Calculated properties

ordered Mg0.5Zn0.5Cl2 (C2/m), -1.6% biaxial strain in the (100) plane by PBE+D3(BJ) → lowest ω_opt(Γ) (< 0 if imaginary) 92.12 cm⁻¹
TiAlO3 (R3c), +3% uniaxial strain along [1-100] by PBEsol → density of states N(E) averaged over approximately E_F ± 0.2 eV 0.507 states/eV per atom, spin polarisation of the electronic states near the Fermi level 99.77 %, largest atomic spin magnetic moment 0.675 Bohr magnetons, E(ε) − E(0) 6.183 meV per atom, uniaxial stress (tension positive) 6.925 GPa
KPb2SbF2 (P-6m2), at 2 GPa by PBEsol → lattice constant a 3.899 Å, c-axis length 10.59 Å, density ρ 7.306 g/cc, average nearest-neighbour interatomic distance 2.819 Å, mean bond length between the Sb site and its 6 nearest neighbours 3.011 Å
ScPO4 (I-4), +1.6% biaxial strain in the (001) plane by PBE (remark: without LO-TO splitting) → highest Γ-point phonon frequency 1052 cm⁻¹
Pb2HgSe3 (P-3m1) by PW91 → ΔE_f -0.40 eV per atom
HfZrSn2Se8, sheet, +2.4% uniaxial strain in its plane, at right angles to a shortest lattice vector by MACE-MPA-0 (machine-learned potential) → lowest ω_opt(Γ) (< 0 if imaginary) 32.43 cm⁻¹
Sc2ZrN2S2 (P-6m2) by PBE → computed band gap 0.61 eV
KAg2SbTe4 (I-42m) by LDA → V/N 34.6 Å³ per atom
ordered TiSeTe0.25S0.75, free-standing 2D crystal by PET-MAD-S 1.6 (machine-learned potential) → ΔE_f -1.31 eV per atom
BaSrHfPbO6 (Pmm2), on the lattice of BaSrHfTiO6 by r2SCAN (remark: doubtful) → harmonic average of the effective mass of holes over crystal directions 0.693 m₀
AuSn3 (Pm-3m) by PBEsol → average Fermi velocity 9.290 10⁵ m/s
ZrPtS2Se2, free-standing 2D crystal, +4.5% uniaxial strain along a shortest lattice vector, other dimensions held by WC (remark: doubtful) → electron affinity 5.33 eV